First-principles data

When the reaction O-H* + SiH3(NiPr2) → O-SiH3* + HNiPr2 (first ligand exchange) on chlorinated α-Al$_2$O$_3$ (0001) surface with 5.1 terminal Cl and 5.1 bridging OH groups per square nanometre (1.37 nm² slab cell) is calculated with r2SCAN+rVV10, the ZPE(adsorbed state before reaction) − ZPE(separated reactants) is 0.01 eV and the ZPE(separated products) − ZPE(separated reactants) is 0.03 eV.
We ran r2SCAN+rVV10 on the reaction Ga(CH3)3(g) → Ga(CH3)2* + CH3* (dissociative adsorption) at two top atoms that face each other across a trough (bare Si and bare Si) on otherwise H-covered Si(110) (1.25 nm² cell) and found that its ZPE(adsorbed state before reaction) − ZPE(separated reactants) is 0.00 eV and its zero-point energy correction to the reaction energy from the separated reactants to the product is 0.05 eV.